[DFT-LDA] Na2ScBiS4 (space group P2/m, monoclinic): formation energy from the elements = -1.4 eV atom⁻¹
[RPA@r2SCAN] VIrSn (space group F-43m, cubic): formation energy from the elements = -0.4 eV atom⁻¹